Calculated properties

ωB97M-V//ωB97X-D3(BJ) gives NbO2Br⁺ → Br⁺ + NbO2 in the gas phase (remark: not checked against measurements) a dissociation energy D_0 of 5.11 eV.

ωB97M-V//ωB97X-D3(BJ) predicts that the gas-phase dissociation GaCl2(OtBu)⁻ → GaCl2 + OtBu⁻ (remark: not checked against measurements) has a dissociation energy D_0 of 3.43 eV.

ωB97M-V//ωB97X-D3(BJ) predicts that PHF2⁺ → F⁺ + PHF in the gas phase (remark: not checked against measurements) has a dissociation energy D_0 of 12.32 eV.

ωB97M-V//ωB97X-D3(BJ) gives the gas-phase dissociation InCl3⁺ → InCl2⁺ + Cl (remark: not checked against measurements) a dissociation energy D_0 of 0.77 eV.

ωB97M-V//ωB97X-D3(BJ) predicts that the gas-phase dissociation Rh(Me-amd)2⁺ → Rh(Me-amd)⁺ + Me-amd (Me-amd: N,N'-dimethylacetamidinato) (remark: not checked against measurements; a ground state's spin is unsure; spin-contaminated) has a dissociation energy D_0 of 3.69 eV.

ωB97M-V//ωB97X-D3(BJ) gives the gas-phase dissociation InMe(SiMe3)⁺ → InMe⁺ + SiMe3 (remark: not checked against measurements) a dissociation energy D_0 of 3.19 eV.

ωB97M-V//ωB97X-D3(BJ) gives the gas-phase dissociation BMe(OH)⁺ → BMe + OH⁺ (remark: not checked against measurements) a dissociation energy D_0 of 12.02 eV.

ωB97M-V//ωB97X-D3(BJ) gives SbHCl2⁺(g) dissociating from its rearranged geometry to SbCl2(g) and H⁺(g) (remark: not checked against measurements) a dissociation energy D_0 of 6.95 eV.

ωB97M-V//ωB97X-D3(BJ) predicts that the gas-phase dissociation GaMe2(NCO)⁺ → GaMe(NCO)⁺ + CH3 (remark: not checked against measurements) has a dissociation energy D_0 of 0.72 eV.

ωB97M-V//ωB97X-D3(BJ) gives the gas-phase dissociation Ni(OH)(Me-amd)⁺ → Ni(OH) + Me-amd⁺ (rearranged) (Me-amd: N,N'-dimethylacetamidinato) (remark: not checked against measurements; a ground state's spin is unsure) a dissociation energy D_0 of 4.31 eV.

ωB97M-V//ωB97X-D3(BJ) predicts that the gas-phase dissociation Si(CH2tBu)(OMe)3⁺ → Si(OMe)3 + CH2tBu⁺ (rearranged) (remark: not checked against measurements) has a dissociation energy D_0 of 1.63 eV.

ωB97M-V//ωB97X-D3(BJ) predicts that the gas-phase dissociation H2O⁺ → OH⁺ + H (remark: not checked against measurements) has a dissociation energy D_0 of 5.49 eV.